Computed values

| formula | space group | theory | average DOS within approximately ±0.2 eV of the Fermi level [states/eV per atom] |
|---|---|---|---|
| SrCaLa2Rh | P4/mmm | r2SCAN+SOC | 0.847 |